Computed values

DFT (r2SCAN) run on Si5Ge7N16 (P1), neutral N vacancy (site 14 of 16), 28-atom cell, from the pure elements finished: formation energy = 4.0 eV
r2SCAN+D3(BJ)-ATM run on Ca9Sn3O2 (P-3m1), neutral missing tin atom (v_Sn) (site 2 of 2), 28-atom supercell, referenced to the pure elements (remark: doubtful: it includes the strain energy of another functional's geometry) finished: formation energy = 4.3 eV
DFT (PBEsol) run on PtPdAgAl (P4mm), neutral platinum antisite on the aluminum site (Pt_Al), 32-atom supercell, referenced to the pure elements finished: formation energy = 2.2 eV
DFT (PBEsol) run on SrNi6P2 (P4/mmm), neutral Ni-on-P antisite, 36-atom cell, from the pure elements finished: formation energy = 2.3 eV